Relaxed structures from a DFT study of the C vacancy at the C core of the Frank partial of vacancy type in SiC (P63mc)

They can include metastable forms and reference structures, such as a clean host or a free molecule. Learned potentials proposed many of the starting structures, and made any amorphous part.

The defect in the dipole's cell (C359Si360, charge -1, net moment 1 μB), relaxed in r2SCAN:
719
Lattice="15.9459 -19.0004 0.0069 16.0182 19.0004 0.1043 0 0 12.3107" pbc="T T T"
C 15.936 -9.074 0.035
C 21.25 -8.988 0.05
Si 14.177 -8.366 0.029
Si 19.471 -8.43 0.049
C 9.028 2.965 0.042
Si 7.116 5.772 0.041
C 7.124 7.675 0.048
C 14.194 -6.489 0.056
C 19.479 -6.543 0.072
Si 15.978 -5.928 0.071
Si 21.234 -5.863 0.074
C 16.027 -4.058 0.105
C 21.251 -3.997 0.093
C 10.724 -3.74 0.056
Si 17.789 -3.436 0.109
Si 12.551 -3.328 0.098
C 17.869 -1.564 0.146
C 12.724 -1.507 0.148
Si 21.354 -0.914 0.148
C 14.293 3.41 0.141
C 19.489 3.421 0.148
Si 10.754 3.777 0.108
Si 21.245 3.989 0.143
Si 16.028 4.055 0.139
C 10.703 5.631 0.089
C 21.275 5.849 0.106
C 16.011 5.931 0.113
Si 12.463 6.384 0.1
Si 17.769 6.571 0.111
C 12.472 8.262 0.085
C 17.769 8.465 0.092
Si 10.662 8.687 0.073
Si 15.993 9.08 0.088
Si 11.004 -0.86 0.235
Si 16.124 -0.937 0.155
C 11.124 0.938 0.204
C 16.123 0.929 0.18
Si 14.384 1.547 0.185
Si 19.531 1.55 0.214
C 21.27 0.916 0.298
Si 9.332 1.158 0.362
Si 6.461 0.313 1.341
C 25.259 0.46 1.348
C 4.558 -0.342 1.398
Si 0.805 0.324 1.445
C 16.79 -16.753 1.483
C 18.623 -14.199 1.527
C 13.235 -14.04 1.508
Si 15.034 -13.49 1.52
Si 20.413 -13.515 1.548
C 15.043 -11.572 1.548
C 9.731 -11.102 1.526
Si 13.287 -10.824 1.543
C 7.945 -8.39 1.512
Si 11.514 -8.15 1.548
C 6.172 -5.667 1.494
Si 7.976 -5.2 1.494
C 8.021 -3.287 1.461
C 2.648 -2.892 1.466
Si 4.492 -2.287 1.452
Si 24.226 -1.103 1.539
C 30.901 -0.305 1.55
Si 27.187 0.53 1.485
C 6.359 2.332 1.475
Si 2.677 2.877 1.484
C 20.404 -11.584 1.572
Si 18.61 -10.995 1.564
C 18.598 -9.094 1.582
C 13.267 -8.934 1.561
C 23.924 -8.741 1.596
Si 16.829 -8.456 1.58
Si 22.118 -8.302 1.594
C 16.842 -6.567 1.606
C 22.117 -6.434 1.609
C 11.518 -6.274 1.568
Si 18.607 -5.935 1.615
Si 13.334 -5.828 1.598
Si 23.865 -5.709 1.599
C 18.643 -4.062 1.642
C 13.39 -3.98 1.642
C 23.843 -3.888 1.597
Si 15.172 -3.415 1.65
Si 20.392 -3.403 1.641
Si 9.872 -3.021 1.603
Si 25.497 -2.975 1.593
C 29.114 -2.932 1.571
C 27.366 2.519 1.568
Si 29.19 3.025 1.584
Si 8.049 3.358 1.572
Si 23.876 3.799 1.578
C 8.026 5.26 1.583
C 23.932 5.644 1.592
C 13.371 5.842 1.644
Si 25.754 6.002 1.607
Si 9.777 6.108 1.619
Si 15.122 6.535 1.647
Si 20.413 6.508 1.643
C 9.798 7.992 1.612
Si 7.982 8.379 1.594
C 15.124 8.423 1.629
C 20.418 8.39 1.625
Si 23.994 8.723 1.616
Si 13.329 8.942 1.623
Si 18.656 9.08 1.627
C 13.321 10.844 1.605
C 18.645 10.98 1.613
Si 11.512 11.3 1.597
Si 22.207 11.423 1.614
Si 16.862 11.637 1.607
C 11.498 13.217 1.588
C 16.849 13.56 1.59
Si 13.22 14.09 1.582
Si 18.651 14.183 1.589
Si 14.979 16.756 1.564
C 15.266 -1.553 1.695
C 20.486 -1.543 1.681
C 10.105 -1.274 1.724
Si 13.524 -0.924 1.718
Si 18.724 -0.937 1.689
C 13.563 0.922 1.736
C 18.689 0.928 1.744
Si 16.947 1.56 1.721
C 11.675 3.32 1.67
C 16.892 3.438 1.683
C 22.09 3.358 1.686
Si 13.401 3.986 1.674
Si 18.636 4.054 1.683
C 18.64 5.931 1.653
Si 11.818 1.495 1.755
Si 22.163 1.513 1.876
Si 9.022 0.876 2.663
Si 24.477 1.274 2.834
C 7.317 -0.325 2.897
C 14.044 -16.693 3.014
Si 15.88 -16.099 3.025
C 8.829 -5.959 3.04
Si 5.334 -4.925 3.027
C 5.387 -2.965 3.003
Si 7.252 -2.429 2.979
C 1.733 -0.323 2.977
C 28.062 -0.27 3.046
Si 3.594 0.306 2.957
C 3.599 2.239 3.017
Si 5.42 2.914 3.039
C 15.917 -14.174 3.055
Si 17.718 -13.557 3.068
Si 12.383 -13.299 3.051
C 17.719 -11.637 3.096
C 12.384 -11.387 3.077
Si 15.944 -10.97 3.092
Si 21.267 -10.884 3.119
Si 10.637 -10.571 3.068
C 15.936 -9.075 3.112
C 21.253 -8.994 3.128
C 10.6 -8.684 3.081
Si 14.177 -8.366 3.107
Si 19.473 -8.433 3.127
Si 24.799 -8.039 3.136
Si 8.845 -7.852 3.052
C 14.194 -6.49 3.133
C 19.48 -6.545 3.149
C 24.801 -6.167 3.137
Si 15.978 -5.928 3.148
Si 10.66 -5.585 3.114
Si 26.523 -5.267 3.133
Si 22.989 -3.315 3.135
C 26.494 -3.336 3.128
Si 28.161 -2.333 3.104
C 23.153 -1.418 3.11
Si 29.966 0.355 3.083
C 8.936 2.823 3.106
C 24.697 3.091 3.096
Si 26.544 3.323 3.117
C 5.389 4.876 3.082
C 26.602 5.244 3.142
Si 7.127 5.746 3.129
Si 23.073 6.328 3.143
C 7.129 7.658 3.133
C 10.664 10.565 3.137
C 15.976 10.982 3.147
Si 14.176 11.553 3.14
Si 19.546 11.594 3.148
C 14.15 13.496 3.124
C 19.542 13.519 3.132
Si 15.933 14.19 3.124
C 15.909 16.119 3.106
Si 17.739 16.753 3.102
Si 21.235 -5.864 3.151
C 16.026 -4.058 3.182
C 21.251 -3.997 3.171
C 10.705 -3.741 3.173
Si 17.787 -3.436 3.186
Si 12.532 -3.33 3.189
C 17.865 -1.563 3.223
Si 16.118 -0.935 3.232
Si 21.354 -0.913 3.225
C 10.873 0.898 3.246
C 14.286 3.407 3.218
C 19.49 3.421 3.226
Si 10.689 3.716 3.181
Si 21.246 3.989 3.221
Si 16.022 4.053 3.216
C 10.677 5.594 3.163
C 21.275 5.849 3.184
C 16.007 5.928 3.19
Si 12.447 6.366 3.176
Si 17.766 6.569 3.188
C 23.077 8.201 3.153
C 12.466 8.25 3.162
C 17.768 8.463 3.167
Si 10.659 8.681 3.152
Si 21.322 8.956 3.16
Si 15.991 9.077 3.164
C 21.306 10.846 3.151
C 12.657 -1.505 3.275
Si 10.9 -0.885 3.266
C 16.11 0.931 3.26
Si 14.364 1.545 3.263
Si 19.532 1.551 3.292
C 21.271 0.916 3.376
Si 6.332 0.256 4.416
C 25.259 0.46 4.426
C 7.995 -3.339 4.536
C 2.631 -2.903 4.541
Si 4.463 -2.305 4.53
C 4.483 -0.357 4.493
Si 0.797 0.323 4.521
C 16.787 -16.754 4.56
C 18.621 -14.201 4.604
C 13.235 -14.04 4.585
Si 15.034 -13.49 4.598
Si 20.412 -13.518 4.627
C 15.043 -11.573 4.625
C 20.402 -11.586 4.649
C 9.731 -11.103 4.604
Si 18.61 -10.996 4.641
Si 13.287 -10.825 4.62
C 13.267 -8.936 4.639
C 7.944 -8.393 4.591
Si 11.515 -8.154 4.627
C 6.162 -5.682 4.572
Si 7.968 -5.235 4.561
C 29.112 -2.933 4.648
Si 24.227 -1.103 4.616
C 30.897 -0.307 4.627
Si 27.188 0.53 4.562
C 6.335 2.279 4.592
C 27.367 2.519 4.646
Si 2.673 2.876 4.562
Si 14.976 16.754 4.641
C 18.599 -9.096 4.66
C 23.927 -8.746 4.673
Si 16.83 -8.456 4.658
Si 22.12 -8.305 4.671
C 16.843 -6.568 4.683
C 22.119 -6.436 4.686
C 11.521 -6.28 4.651
Si 18.608 -5.936 4.691
Si 13.336 -5.833 4.675
Si 23.866 -5.71 4.676
C 18.644 -4.062 4.718
C 13.393 -3.986 4.72
C 23.844 -3.889 4.674
Si 15.172 -3.415 4.726
Si 20.393 -3.403 4.717
Si 9.818 -3.049 4.713
Si 25.498 -2.975 4.67
Si 29.19 3.024 4.661
Si 8.048 3.242 4.652
C 11.643 3.307 4.734
Si 23.876 3.799 4.656
Si 13.381 3.975 4.742
C 8.037 5.191 4.669
C 23.932 5.644 4.67
C 13.36 5.832 4.72
C 18.639 5.93 4.73
Si 25.754 6.001 4.685
Si 9.773 6.084 4.697
Si 15.116 6.53 4.723
Si 20.413 6.507 4.72
C 9.798 7.977 4.69
Si 7.984 8.373 4.672
C 15.121 8.419 4.705
C 20.417 8.389 4.702
Si 23.994 8.721 4.694
Si 13.327 8.938 4.698
Si 18.655 9.076 4.702
C 13.32 10.84 4.681
C 18.643 10.975 4.686
Si 11.512 11.298 4.674
Si 22.202 11.412 4.689
Si 16.86 11.633 4.683
C 11.498 13.215 4.665
C 16.843 13.555 4.666
Si 13.22 14.088 4.659
Si 18.642 14.174 4.666
C 15.26 -1.549 4.769
C 20.486 -1.542 4.757
Si 13.519 -0.917 4.786
Si 18.723 -0.936 4.765
C 13.484 0.927 4.782
C 18.687 0.929 4.819
Si 11.698 1.483 4.787
Si 16.945 1.561 4.792
C 16.891 3.438 4.757
C 22.091 3.359 4.764
Si 18.636 4.054 4.759
C 9.872 -1.221 4.91
Si 22.164 1.514 4.952
C 8.693 -0.324 5.41
C 7.244 -0.663 5.809
Si 24.478 1.274 5.911
Si 7.141 -2.577 6.036
Si 3.559 0.301 6.037
C 14.043 -16.693 6.092
Si 15.878 -16.1 6.104
C 15.916 -14.175 6.133
Si 17.716 -13.557 6.146
Si 12.383 -13.3 6.129
Si 10.637 -10.573 6.146
Si 8.846 -7.855 6.131
C 8.832 -5.96 6.118
Si 5.3 -4.969 6.104
C 5.317 -3.045 6.079
C 1.713 -0.327 6.059
C 28.061 -0.271 6.125
C 3.584 2.236 6.099
Si 5.405 2.911 6.121
C 17.718 -11.637 6.173
C 12.384 -11.388 6.155
Si 15.944 -10.971 6.169
Si 21.268 -10.887 6.194
C 15.936 -9.076 6.19
C 21.254 -8.996 6.205
C 10.6 -8.686 6.16
Si 14.178 -8.368 6.184
Si 19.475 -8.435 6.204
Si 24.8 -8.039 6.213
C 14.196 -6.491 6.211
C 19.481 -6.546 6.226
C 24.801 -6.167 6.214
Si 15.98 -5.928 6.225
Si 21.235 -5.864 6.228
Si 10.662 -5.584 6.19
Si 26.523 -5.267 6.211
C 21.252 -3.998 6.247
C 10.71 -3.727 6.249
Si 22.99 -3.315 6.212
C 26.494 -3.336 6.206
Si 28.16 -2.333 6.182
C 23.153 -1.418 6.187
Si 29.965 0.354 6.162
C 8.977 2.856 6.243
C 24.697 3.091 6.174
Si 26.544 3.323 6.195
C 5.383 4.874 6.16
C 26.602 5.244 6.22
C 10.686 5.601 6.247
Si 7.127 5.732 6.197
Si 23.074 6.328 6.221
C 7.13 7.648 6.204
C 23.076 8.201 6.231
C 12.468 8.251 6.241
C 17.768 8.462 6.245
Si 10.659 8.678 6.227
Si 21.321 8.954 6.239
Si 15.99 9.075 6.241
C 10.664 10.563 6.214
C 21.303 10.842 6.23
C 15.975 10.98 6.224
Si 14.175 11.551 6.217
Si 19.534 11.579 6.226
C 14.148 13.493 6.201
C 19.518 13.492 6.21
Si 15.93 14.186 6.201
C 15.904 16.115 6.184
Si 17.729 16.748 6.181
C 16.028 -4.058 6.257
Si 17.789 -3.436 6.262
Si 12.544 -3.339 6.264
C 17.865 -1.562 6.298
C 12.67 -1.513 6.334
Si 16.118 -0.934 6.303
Si 21.355 -0.913 6.301
C 16.094 0.932 6.32
Si 14.341 1.546 6.315
C 14.278 3.408 6.285
C 19.491 3.422 6.301
Si 10.721 3.737 6.272
Si 21.246 3.989 6.297
Si 16.019 4.052 6.288
C 21.275 5.849 6.261
C 16.005 5.928 6.266
Si 12.452 6.37 6.255
Si 17.766 6.569 6.264
Si 10.951 -0.877 6.387
C 11.011 0.911 6.405
Si 19.534 1.551 6.365
C 21.272 0.916 6.451
Si 9.201 1.023 6.542
Si 6.347 0.195 7.44
C 4.487 -0.371 7.543
C 25.259 0.46 7.504
C 16.783 -16.755 7.64
C 6.162 -5.685 7.649
Si 7.971 -5.237 7.644
C 7.994 -3.338 7.606
C 2.622 -2.909 7.621
Si 4.451 -2.322 7.605
Si 0.791 0.322 7.603
Si 27.187 0.53 7.64
C 6.348 2.277 7.647
Si 2.667 2.876 7.641
C 18.619 -14.2 7.682
C 13.234 -14.04 7.663
Si 15.034 -13.49 7.676
Si 20.409 -13.516 7.703
C 15.043 -11.572 7.703
C 20.401 -11.585 7.726
C 9.73 -11.104 7.682
Si 18.609 -10.995 7.718
Si 13.287 -10.825 7.698
C 18.599 -9.095 7.737
C 13.267 -8.935 7.716
C 23.926 -8.744 7.749
Si 16.83 -8.456 7.735
C 7.945 -8.392 7.67
Si 22.119 -8.304 7.748
Si 11.514 -8.153 7.705
C 11.521 -6.274 7.727
Si 25.497 -2.975 7.748
C 29.111 -2.933 7.727
Si 24.226 -1.103 7.694
C 30.894 -0.308 7.707
C 27.366 2.519 7.724
Si 29.189 3.024 7.739
Si 23.876 3.798 7.734
C 23.932 5.644 7.748
Si 7.983 8.375 7.745
C 11.497 13.216 7.743
C 16.839 13.552 7.745
Si 13.219 14.088 7.737
Si 18.636 14.167 7.744
Si 14.975 16.753 7.721
C 16.844 -6.568 7.76
C 22.118 -6.434 7.764
Si 18.609 -5.935 7.768
Si 13.339 -5.833 7.753
Si 23.866 -5.709 7.754
C 18.646 -4.063 7.793
C 13.398 -3.985 7.796
C 23.843 -3.888 7.752
Si 15.179 -3.417 7.802
Si 20.394 -3.403 7.794
Si 9.816 -3.016 7.785
C 15.27 -1.553 7.842
C 20.488 -1.542 7.832
Si 18.727 -0.936 7.838
Si 8.038 3.302 7.764
C 11.674 3.322 7.822
C 16.891 3.439 7.829
C 22.09 3.358 7.841
Si 13.404 3.988 7.823
Si 18.636 4.054 7.834
C 8.03 5.218 7.754
C 13.37 5.841 7.799
C 18.639 5.931 7.807
Si 25.753 6 7.763
Si 9.777 6.096 7.779
Si 15.123 6.535 7.801
Si 20.413 6.507 7.798
C 9.798 7.983 7.768
C 15.124 8.422 7.784
C 20.417 8.388 7.781
Si 23.994 8.721 7.773
Si 13.329 8.94 7.776
Si 18.654 9.074 7.782
C 13.321 10.842 7.759
C 18.641 10.971 7.768
Si 11.512 11.299 7.751
Si 22.202 11.41 7.769
Si 16.858 11.631 7.761
Si 13.537 -0.916 7.864
C 13.553 0.927 7.878
C 18.687 0.928 7.888
Si 11.811 1.505 7.915
Si 16.945 1.561 7.859
C 9.943 -1.182 7.976
Si 22.163 1.513 8.03
C 8.763 -0.082 8.253
C 7.295 -0.569 8.832
Si 24.477 1.274 8.99
Si 7.185 -2.52 9.101
C 1.725 -0.326 9.135
Si 3.578 0.301 9.111
C 14.042 -16.693 9.171
Si 15.877 -16.1 9.183
C 15.915 -14.174 9.211
Si 17.715 -13.556 9.224
Si 12.383 -13.3 9.207
C 12.384 -11.388 9.233
Si 15.944 -10.97 9.247
Si 10.637 -10.573 9.223
C 10.6 -8.686 9.235
Si 8.848 -7.852 9.21
C 8.834 -5.955 9.197
Si 5.315 -4.951 9.182
C 5.347 -3.01 9.153
C 28.061 -0.27 9.204
Si 29.965 0.355 9.242
C 3.591 2.235 9.172
Si 5.413 2.907 9.193
C 5.384 4.876 9.232
C 17.718 -11.636 9.251
Si 21.264 -10.878 9.27
C 15.937 -9.075 9.267
C 21.251 -8.99 9.283
Si 14.179 -8.368 9.262
Si 19.472 -8.431 9.282
Si 24.799 -8.037 9.29
C 14.198 -6.492 9.287
C 19.48 -6.543 9.304
C 24.801 -6.166 9.292
Si 15.981 -5.929 9.302
Si 21.234 -5.863 9.306
Si 10.663 -5.573 9.265
Si 26.523 -5.266 9.289
C 16.033 -4.06 9.333
C 21.251 -3.997 9.325
C 10.711 -3.71 9.314
Si 17.793 -3.437 9.339
Si 12.549 -3.334 9.339
Si 22.989 -3.315 9.29
C 26.494 -3.336 9.284
Si 28.161 -2.333 9.261
C 23.152 -1.418 9.265
C 8.996 2.875 9.324
C 24.697 3.091 9.252
Si 26.543 3.323 9.273
C 26.602 5.244 9.298
C 10.691 5.612 9.326
Si 7.116 5.76 9.275
C 21.274 5.849 9.339
C 16.012 5.931 9.344
Si 23.073 6.328 9.299
Si 12.459 6.377 9.334
Si 17.77 6.571 9.343
C 7.125 7.667 9.279
C 23.077 8.201 9.31
C 12.47 8.257 9.319
C 17.769 8.463 9.325
Si 10.661 8.684 9.305
Si 21.321 8.955 9.318
Si 15.993 9.078 9.32
C 10.664 10.567 9.291
C 21.304 10.843 9.31
C 15.975 10.982 9.303
Si 14.176 11.553 9.295
Si 19.539 11.585 9.304
C 14.149 13.495 9.28
C 19.529 13.504 9.287
Si 15.931 14.188 9.281
C 15.905 16.117 9.264
Si 17.732 16.749 9.261
C 17.876 -1.564 9.372
C 12.692 -1.509 9.409
Si 16.134 -0.935 9.378
Si 21.353 -0.913 9.379
C 16.129 0.93 9.399
Si 14.395 1.552 9.401
Si 19.529 1.55 9.442
C 14.297 3.413 9.364
C 19.488 3.421 9.379
Si 10.74 3.751 9.355
Si 21.244 3.988 9.375
Si 16.031 4.057 9.366
Si 10.98 -0.86 9.472
C 11.053 0.931 9.492
C 21.268 0.916 9.528
Si 9.236 1.038 9.652
Si 6.389 0.239 10.528
C 4.516 -0.354 10.617
C 25.258 0.46 10.582
C 16.788 -16.753 10.717
C 13.234 -14.04 10.741
C 7.946 -8.388 10.748
C 6.169 -5.673 10.727
Si 7.975 -5.218 10.722
C 8.005 -3.313 10.681
C 2.637 -2.9 10.697
Si 4.473 -2.304 10.684
Si 0.804 0.323 10.682
Si 27.187 0.53 10.718
C 6.365 2.302 10.723
Si 2.672 2.876 10.717
C 18.62 -14.199 10.759
Si 15.034 -13.49 10.754
Si 20.409 -13.512 10.778
C 15.043 -11.572 10.781
C 20.401 -11.581 10.802
C 9.73 -11.103 10.759
Si 18.608 -10.994 10.795
Si 13.287 -10.825 10.776
C 18.597 -9.093 10.815
C 13.268 -8.935 10.794
C 23.924 -8.738 10.827
Si 16.829 -8.455 10.813
Si 22.117 -8.3 10.826
Si 11.515 -8.153 10.779
C 16.843 -6.566 10.839
C 22.117 -6.432 10.842
C 11.524 -6.279 10.796
Si 18.607 -5.934 10.847
Si 13.34 -5.832 10.828
Si 23.865 -5.708 10.832
C 23.843 -3.888 10.83
Si 25.497 -2.975 10.826
C 29.113 -2.932 10.805
Si 24.226 -1.103 10.772
C 30.901 -0.306 10.786
C 27.366 2.519 10.802
Si 29.189 3.025 10.818
Si 8.055 3.351 10.829
Si 23.875 3.798 10.811
C 8.023 5.254 10.821
C 23.932 5.644 10.825
Si 25.753 6.001 10.841
C 9.797 7.993 10.844
Si 7.981 8.384 10.823
C 13.321 10.845 10.837
C 18.643 10.977 10.846
Si 11.512 11.301 10.83
Si 22.205 11.418 10.846
Si 16.861 11.635 10.84
C 11.498 13.217 10.821
C 16.845 13.557 10.823
Si 13.22 14.089 10.816
Si 18.645 14.176 10.822
Si 14.978 16.755 10.8
C 18.644 -4.062 10.873
C 13.403 -3.986 10.868
Si 15.183 -3.417 10.878
Si 20.393 -3.403 10.873
Si 9.827 -3.001 10.863
C 15.293 -1.555 10.913
C 20.487 -1.543 10.913
Si 13.567 -0.914 10.936
Si 18.725 -0.938 10.92
C 13.6 0.93 10.946
Si 16.951 1.56 10.947
C 11.699 3.338 10.895
C 16.892 3.438 10.913
C 22.089 3.358 10.919
Si 13.42 3.996 10.901
Si 18.637 4.054 10.914
C 13.379 5.849 10.877
C 18.64 5.931 10.886
Si 9.779 6.11 10.855
Si 15.128 6.539 10.879
Si 20.414 6.508 10.876
C 15.126 8.426 10.862
C 20.418 8.39 10.86
Si 23.995 8.723 10.85
Si 13.332 8.945 10.855
Si 18.656 9.078 10.861
C 9.96 -1.165 11.038
C 18.69 0.927 10.973
Si 11.872 1.523 10.982
Si 22.161 1.513 11.108
C 8.792 -0.048 11.345
C 7.326 -0.53 11.939
Si 24.476 1.274 12.067
C 14.044 -16.692 12.248
C 5.365 -2.994 12.232
Si 7.21 -2.492 12.19
C 1.743 -0.321 12.215
Si 3.61 0.309 12.193
C 3.598 2.242 12.248
Si 15.88 -16.099 12.26
C 15.917 -14.174 12.288
Si 17.718 -13.556 12.302
Si 12.383 -13.299 12.284
C 17.719 -11.636 12.329
C 12.384 -11.387 12.31
Si 15.944 -10.97 12.325
Si 21.263 -10.876 12.349
Si 10.637 -10.57 12.301
C 10.6 -8.681 12.313
Si 8.846 -7.845 12.288
C 8.831 -5.946 12.277
Si 10.667 -5.581 12.332
Si 5.323 -4.937 12.26
Si 28.161 -2.332 12.338
C 23.152 -1.418 12.343
C 28.062 -0.27 12.28
Si 29.967 0.356 12.318
Si 5.414 2.924 12.263
C 24.696 3.091 12.329
C 5.385 4.887 12.307
C 15.913 16.12 12.341
Si 17.744 16.755 12.339
Si 24.799 -8.037 12.369
C 24.8 -6.165 12.37
Si 26.522 -5.266 12.367
Si 22.989 -3.315 12.369
C 26.494 -3.335 12.362
Si 26.543 3.323 12.35
C 26.601 5.244 12.375
Si 23.073 6.328 12.376
C 23.076 8.202 12.386
Si 21.322 8.958 12.395
C 10.664 10.569 12.369
C 21.307 10.849 12.387
C 15.977 10.984 12.382
Si 14.177 11.554 12.374
Si 19.543 11.591 12.382
C 14.152 13.497 12.358
C 19.536 13.512 12.365
Si 15.935 14.191 12.358
